Computed values

r2SCAN+rVV10 gives Ba6Se5S (C2/m, No. 12) a single-crystal elastic constant C11 of 71.8 GPa, a single-crystal elastic constant C12 of 22.3 GPa, a single-crystal elastic constant C13 of 30.6 GPa, a single-crystal elastic constant C22 of 71.8 GPa, a single-crystal elastic constant C23 of 30.6 GPa and a single-crystal elastic constant C33 of 63.4 GPa. DFT (r2SCAN) gives sodium dimolybdate (Cmce, No. 64) a single-crystal elastic constant C44 of 16.6 GPa, a single-crystal elastic constant C55 of 24.2 GPa and a single-crystal elastic constant C66 of 27.8 GPa.